Calculated properties

tungsten monophosphide (space group #109) / PBEsol / formation energy per atom: -0.46 eV/atom
V3Co2Al (space group #227) / PBE / formation energy per atom: -0.13 eV/atom
Sc6SnGeTe4 (space group #12) / PBEsol / formation energy per atom: -1.06 eV/atom
K2InAsI6 (space group #146) / HSE06 / formation energy per atom: -0.88 eV/atom
Y2TaN3O (space group #71) / r2SCAN / formation energy per atom: -1.97 eV/atom
Ti3CoNi2Si3 (space group #156) / OFR2 (remark: doubtful: it includes the strain energy of another functional's geometry) / formation energy per atom: -0.35 eV/atom
Zn4SSe3 (space group #7) / r2SCAN / formation energy per atom: -0.87 eV/atom
lithium hexafluoromolybdate(IV) (space group #149) / LDA (remark: doubtful: it includes the strain energy of another functional's geometry) / formation energy per atom: -2.83 eV/atom
LiScO2 (space group R-3m) / RPA@r2SCAN / formation energy per atom: -3.11 eV/atom
Pt5SnSb (space group #123) / SevenNet-l3i5 (machine-learned potential) / formation energy per atom: -0.34 eV/atom
Fe2MnNi4 (space group #44) / r2SCAN (remark: doubtful: it relaxed to a cell whose proportions differ from the given one's by over 8%) / formation energy per atom: -0.04 eV/atom
SrCuMnGe2 (space group C2) / vdW-DF2 (remark: not the ground state; doubtful: it includes the strain energy of another functional's geometry) / formation energy per atom: -0.19 eV/atom